[TASK] cubic Sn2(BF4)F3 [P213]: theoretical Eg^dir − Eg (TASK) = 0.00 eV
[TASK] cubic KBaRhMoO6 [F-43m]: theoretical Eg^dir − Eg (TASK) = 0.00 eV
[TASK] ZnBeScAlO5 [Pc]: theoretical Eg^dir − Eg (TASK) = 0.22 eV
[TASK] cubic NaBaScWO6 [F-43m]: theoretical Eg^dir − Eg (TASK) = 0.02 eV
[TASK] rhombohedral ordered Mg0.5Zn0.5SiO3 [R3]: theoretical Eg^dir − Eg (TASK) = 0.04 eV
[TASK] rhombohedral mercury zirconium oxide HgZrO3 [R-3c]: theoretical Eg^dir − Eg (TASK) = 0.00 eV
[TASK] tetragonal zinc beryllium tungsten nitride Zn2BeWN4 [I-4]: theoretical Eg^dir − Eg (TASK) = 0.38 eV
[TASK] cubic Mg2SiO4 [Fd-3m]: theoretical Eg^dir − Eg (TASK) = 0.00 eV
[TASK] pyrite-type OsS2: theoretical Eg^dir − Eg (TASK) = 0.32 eV
[TASK] monoclinic zinc indium tin nitride Zn5In2Sn5N12 [Cm]: theoretical Eg^dir − Eg (TASK) = 0.00 eV
[TASK] tetragonal ordered Hf0.5Zr0.5Fe2Si [P4/mmm]: theoretical Eg^dir − Eg (TASK) = 0.00 eV
[TASK] Ta2Co2GeSi [I-42d]: theoretical Eg^dir − Eg (TASK) = 0.08 eV
[TASK] tetragonal KBaScMoO6 [P4/nmm]: theoretical Eg^dir − Eg (TASK) = 0.00 eV
[TASK] orthorhombic silver scandium hafnium oxide AgScHfO4 [Pmc21]: theoretical Eg^dir − Eg (TASK) = 0.05 eV
[TASK] orthorhombic lutetium hafnium tantalum nitride LuHfTaN4 [Cmc21]: theoretical Eg^dir − Eg (TASK) = 0.35 eV
[TASK] pyrochlore Y2Pt2O7: theoretical Eg^dir − Eg (TASK) = 0.37 eV
[TASK] trigonal HfTa2Co2CuInSnGe [P3m1]: theoretical Eg^dir − Eg (TASK) = 0.36 eV
[TASK] cubic LaAcCoAlO6 [F-43m]: theoretical Eg^dir − Eg (TASK) = 0.00 eV
[TASK] tetragonal ordered Ge0.2Si0.8C [I-4]: theoretical Eg^dir − Eg (TASK) = 0.62 eV
[TASK] La2Y5Hf6N15 [Cm]: theoretical Eg^dir − Eg (TASK) = 0.26 eV
[TASK] hexagonal ordered Ga0.2Al0.8N [P63mc]: theoretical Eg^dir − Eg (TASK) = 0.00 eV
[TASK] cubic SrLaAlTiO6 [F-43m]: theoretical Eg^dir − Eg (TASK) = 0.00 eV
[TASK] trigonal gallium chloride GaCl3 [P-31m]: theoretical Eg^dir − Eg (TASK) = 0.14 eV
[TASK] tetragonal silver copper aluminum selenide AgCuAl2Se4 [I-42m]: theoretical Eg^dir − Eg (TASK) = 0.00 eV
[TASK] monoclinic barium beryllium oxide Ba2BeO3 [C2/m]: theoretical Eg^dir − Eg (TASK) = 0.07 eV
[TASK] NdHoB2N4 [R32] (remark: 4f levels left out): theoretical Eg^dir − Eg (TASK) = 0.13 eV
[TASK] rhombohedral lithium aluminum carbide LiAlC [R-3m]: theoretical Eg^dir − Eg (TASK) = 0.83 eV
[TASK] tetragonal BeGeB2N4 [I-4]: theoretical Eg^dir − Eg (TASK) = 0.00 eV
[TASK] full-Heusler Fe2TaAl [Fm-3m]: theoretical Eg^dir − Eg (TASK) = 0.05 eV
[TASK] monoclinic Be2PN3 [Cc]: theoretical Eg^dir − Eg (TASK) = 0.00 eV
[TASK] tetragonal strontium lanthanum gallium oxide SrLa2Ga2O7 [I4/mmm]: theoretical Eg^dir − Eg (TASK) = 0.27 eV
[TASK] CdSnF6 [Pn-3]: theoretical Eg^dir − Eg (TASK) = 0.00 eV